Computed values

crystal & space group & case & method & remark & ∫(ρ↑ − ρ↓) dV over the atom's Voronoi cell [electrons] \\
\hline
monoclinic HfO$_2$ & P2$_1$/c, No. 14 & tantalum-tin pair (Ta$_{\mathrm{Hf}}$–Sn$_{\mathrm{Hf}}$), charge 0, spin 1/2, about C1 symmetry, nucleus: Hf with 7 O at 2.05 to 2.24 Å, 3.96 Å from the atom with the most spin & r²SCAN on HSE06 geometries & this charge is never the stable one & 0.006 \\
4H-CSi & P6$_3$mc, No. 186 & titanium-silicon pair (Ti$_{\mathrm{Si}}$–Si$_{\mathrm{C}}$), 4H polytype, charge +3, spin 1/2, on the quasi-cubic site of C and the quasi-cubic site of Si, about Cs symmetry, nucleus: Ti with 2 Si at 2.25 to 2.29 Å and 4 C at 2.33 to 2.63 Å, part of the defect and with the most spin & r²SCAN on HSE06 geometries & the ground state is unsure & 0.577 \\